Within r2SCAN+rVV10, the band of the O-C stretch of CH3 bonded to O (3 modes per cell) at the reacting site after the step N-H* + Hf(OMe)4 → N-Hf(OMe)3* + MeOH on β-Si3N4(0001) (NH2: 6.0 nm⁻², NH: 6.0 nm⁻²) (simulation cell of 1.5 nm²) (remark: such values missed their lab check in r2SCAN+rVV10; the product may have lower forms) is found to have a harmonic freq. (intensity-weighted avg.) of 1118 cm-1.
Within DFT-HSE06, tetragonal (P42/nmc) HfO2 with Si on 3.12% of the cation sites (stress-free, one quasi-random Hf31SiO64 cell) (remark: not checked against measurements; the tetragonal cell is distorted, and is tetragonal only on average) is found to have a smallest pseudocubic lattice constant of 5.055 Å, an intermediate pseudocubic lattice constant of 5.081 Å and a longest pseudocubic lattice constant of 5.210 Å.
the gas-phase dissociative electron attachment e⁻ + MoO2(acac)2 → MoO2(acac)⁻ + acac (acac: acetylacetonato) was studied in r2SCAN-D4//ωB97X-D3(BJ) (remark: not checked against measurements; a ground state's spin is unsure), where its thermochemical threshold at 0 K equals 1.81 eV.
the intermediate in the aqueous cleavage of the Si-H bond of Si(SiH3)3-H (a cluster model of silicon) by HF2⁻ with NH4⁺ (3 further explicit waters, etchant at 1 mol/L, its parts already together, associative path; at this point: adduct) was studied in B3LYP-D4/C-PCM, where its distance between the central Si and the leaving H equals 1.491 Å, its new Si–F bond length equals 1.929 Å and its angle between the newly bound group and the leaving group at the reaction center equals 86 °.